First-principles data

Crystal	Space group	Case	Method	Energy relative to the P2/m order [meV/atom]
KRb₂Ag₃O₆	#12	C2/m chemical order, 67% hetero-pairs	r2SCAN	0.129